Bi2In3SbTe9, neutral Bi vacancy in a sheet, 30-atom cell; r2SCAN (remark: doubtful); work function: 4.77 eV
BiPd4Pt, slab model of the (010) surface, about 8 Å thick (on the ordered crystal's own axes), with Ni for the outermost Pd; r2SCAN (remark: doubtful); work function: 4.29 eV
(101) tetragonal Ti2Sr3O6 surface (I4/mmm), 11.5 Å film; r2SCAN; work function: 1.68 eV
In2Si2P3Br3, cadmium replacing indium (Cd_In) in a sheet, 25% Cd; revTPSS (remark: doubtful); work function: 5.80 eV
(10-10) hexagonal Cu2ScMg surface (P63/mmc), 3.8 Å film; PBEsol; work function: 3.47 eV
(100) tetragonal Ga2PdCaGe surface (I4mm), 6.2 Å film; PBEsol; work function: 4.03 eV
MnFe3Ni (I4mm), (110) surface, 5.9 Å film; r2SCAN (remark: doubtful); work function: 4.53 eV
(10-10) rhombohedral AlCu2Ca surface (R-3m), 12.1 Å film; vdW-DF-C09; work function: 3.26 eV
(100) tetragonal Mn2YSi2 surface (I4/mmm), 5.8 Å film; optB86b-vdW; work function: 4.30 eV
LaIrSbO (P4/nmm), (100) surface, 10.5 Å film; HSEsol+SOC; work function: 3.62 eV
Ti2WAl (Fm-3m), (110) surface, 6.7 Å film; HSE06; work function: 4.65 eV
(100) orthorhombic Sn2Ge3C surface (Imm2), 5.8 Å film; LDA; work function: 4.64 eV
(100) orthorhombic NiTlO3 surface (Pnma), 8.0 Å film; r2SCAN; work function: 6.13 eV
(100) tetragonal Au6PdMg surface (I4/mmm), 6.0 Å film; PBEsol; work function: 4.93 eV
ZrHf4S4Se6, antimony replacing selenium (Sb_Se) (site 4 of 6) in a sheet, 8.33% Sb; TASK (remark: doubtful); work function: 5.61 eV
monoclinic MoTaSe4 (Pm), nanosheet, 3 layers; LDA (remark: doubtful); work function: 5.93 eV
Mg2La3Ag (P4/mmm), (110) surface, 11.0 Å film; PBEsol; work function: 3.07 eV
(11-20) rhombohedral ZrScN2 surface (R-3m), 6.4 Å film; PBEsol; work function: 2.77 eV
CuPdSr3, slab model of the (010) surface, about 8 Å thick (on the ordered crystal's own axes), with Na for the outermost Sr; optB88-vdW; work function: 3.31 eV
(001) monoclinic RuAsTe surface (P21/c), 8.8 Å film; LDA; work function: 4.82 eV
La3Ni4Ga2 (C2/m), (010) surface, 4.2 Å film; LDA; work function: 3.01 eV
(010) monoclinic Au5Hf surface (C2/m), 7.9 Å film; r2SCAN; work function: 4.66 eV
(110) tetragonal Au2Ba surface (I41/amd), 4.7 Å film; PBEsol; work function: 2.86 eV
Ca3Cu2O4Br2 (I4/mmm), sheet, 1 layer; r2SCAN+D3(BJ); work function: 5.72 eV
(10-10) hexagonal In3RhIr2Mg3 surface (P-62m), 6.6 Å film; SCAN+rVV10; work function: 4.32 eV
RuFeIr4 (Pmmm), (110) surface, 4.4 Å film; TASK (remark: doubtful); work function: 5.01 eV
Ga5Ba, slab model of the (10-10) surface, about 8 Å thick, with Al for the outermost Ga; rMS-RPBEl; work function: 3.98 eV
(110) tetragonal Sn3Te surface (P4/mmm), 6.1 Å film; PBEsol; work function: 4.48 eV
AuPt2, slab model of the (0001) surface, about 14 Å thick ({111} on the underlying cubic axes), with Ir for the outermost Pt; HLE17; work function: 6.71 eV
AuPdSb2, slab model of the (10-10) surface, about 15 Å thick, with As for the outermost Sb; PBEsol; work function: 4.85 eV
Ag7Cu2 (P-3m1), (10-11) surface, 9.7 Å film; r2SCAN; work function: 4.18 eV
Mo2VSe5Te, sheet; PBEsol (remark: doubtful); work function: 5.38 eV